Crystal  System  Functional  Remark  Result
substrate-free HfO2 film 8 cation layers thick, cut parallel to the (011) plane of the antipolar Pbca crystal  Miller indices referred to a 10.0 × 5.2 × 5.0 Å cell, clean surface  r2SCAN+rVV10  not checked against measurements  cation layer 1–2 spacing (surface layer = 1, avg. of both sides) 1.615 Å; cation layer 2–3 spacing (surface layer = 1, avg. of both sides) 1.883 Å; cation layer 3–4 spacing (surface layer = 1, avg. of both sides) 1.805 Å; cation layer 4–5 spacing (surface layer = 1, avg. of both sides) 1.819 Å
free-standing (111) slab of monoclinic (P21/c) Hf0.5Zr0.5O2 with 5 cation layers  alternating Hf/Zr planes, (1×2) surface cell, no adsorbates  r2SCAN+rVV10  not checked against measurements  cation layer 1–2 spacing (surface layer = 1, avg. of both sides) 2.818 Å; cation layer 2–3 spacing (surface layer = 1, avg. of both sides) 2.830 Å
unsupported 5-cation-layer ZrO2 (111) slab cleaved from the cubic Fm-3m phase  in-plane lattice relaxed, with areas as cut, bare, held to its symmetry  r2SCAN+rVV10  not checked against measurements; keeps its phase only while its symmetry is held  cation layer 1–2 spacing (surface layer = 1, avg. of both sides) 2.972 Å; cation layer 2–3 spacing (surface layer = 1, avg. of both sides) 3.024 Å